First-principles data

vdW-DF-cx run on GaS2 in P-1, no. 2, sheet, 3L finished: electron affinity χ = 3.84 eV
DFT (r2SCAN) run on MnPt3Sb8 in R-3, (0001) surface, 11.1 Å film (remark: not the ground state) finished: magnetization M = 0.25 μ_B/atom
M06-SX run on SrCaIn2Al2Se8 in P422, no. 89 finished: calculated E_gap = 2.72 eV
DFT-PBEsol run on ZnSiO3 in Pnc2 finished: vt (polycrystal) = 4.158 km/s, elastic Debye temperature θD = 674.1 K